First-principles data

Task: estimate the PBE0-D3(BJ) result for the gas-phase reaction YF2 → YF + F.
Answer: interatomic distance from yttrium to the fluorine atom of the leaving ligand in the reactant 1.958 Å, sum of Wiberg-Mayer bond orders to the leaving ligand 0.84, inverse compliance constant of the breaking bond 328 N/m, atoms-in-molecules (AIM) charge on the leaving ligand in the reactant -0.78 e and electronic bond dissociation energy without fragment relaxation 622 kJ mol⁻¹